Computed values

| Crystal | Symmetry | Case | Functional | Remark | Work function Φ [eV] |
|---|---|---|---|---|---|
| (110) AuPdV surface | I4mm | 13.6 Å thick film | r2SCAN+D3(BJ) | - | 4.37 |
| (110) SnAuMg2 surface | P4/mmm | 11.5 Å thick film | HSE03+SOC | - | 4.03 |
| TiZrMg2 | - | film, in (110) orientation,, thickness ≈ 8 Å, Ag substituted for the outermost Mg | LDA | doubtful | 3.93 |
| (110) GaAuZr surface | F-43m | 8.8 Å thick film | HSE06 | - | 3.90 |
| (110) Al3ZnY4 surface | P4/mmm | 7.5 Å thick film | PBEsol | - | 3.69 |
| AuSb | Fm-3m | (110) surface, 4.0 Å film | LDA | - | 4.59 |
| LaTe2S | - | neutral V_Te center in a sheet, 32-atom simulation cell | PBEsol | doubtful | 4.90 |
| (001) Al3Y2Si2 surface | C2/m | 19.3 Å thick film | HSE06 | - | 3.77 |
| CaIrNiP2 | I-4m2 | (100) surface, 7.9 Å film | TM | - | 3.93 |
| (001) Nb2TaO6 surface | P42/mnm | 8.7 Å thick film | HSE06 | - | 3.06 |
| (110) Al5CuNi3Ir surface | P4mm | 6.2 Å thick film | HSE06 | - | 4.83 |
| ErTiGe | - | (001) film, about 8 Å thick, with La for the outermost Er | HSE06 | doubtful | 2.42 |
| Mg2Sc3Pd4 | - | (0001) film, about 9 Å thick (on the ordered crystal's own axes) | rev-vdW-DF2 | - | 2.81 |
| (100) Zr5Sc4 surface | I4/mmm | 9.5 Å thick film | PBEsol | - | 3.24 |
| FeCaC | - | film, in (100) orientation,, roughly 12 angstroms thick, using the ordered phase's crystallographic axes, outermost calcium atoms replaced by yttrium | v2-sregTM | - | 3.74 |
| (001) Zn3Zr2 surface | Cmcm | 6.3 Å thick film | PBEsol | - | 4.21 |
| (0001) RhIr2Sc4 surface | R-3m | 14.6 Å thick film | HSE12s | - | 2.86 |
| TiIrZnGa | F-43m | (110) surface, 6.5 Å film | PBEsol | - | 4.45 |
| (110) Zn2RhTi3 surface | P4mm | 8.8 Å thick film | r2SCAN | - | 4.52 |
| (001) RuCaO3 surface | Pnma | 5.3 Å thick film | PBEsol | - | 4.18 |
| NiCu5 | Amm2 | (010) surface, 5.0 Å film | r2SCAN+rVV10 | - | 4.41 |
| (10-10) Sn6CuCo surface | R-3 | 3.5 Å thick film | BEEF-vdW | - | 4.49 |
| (11-20) AlCuAg2Sc4 surface | R-3m | 4.7 Å thick film | r2SCAN | - | 3.69 |
| (100) Sn2Pd2Ba surface | P4/nmm | 7.1 Å thick film | HISS+SOC | - | 3.54 |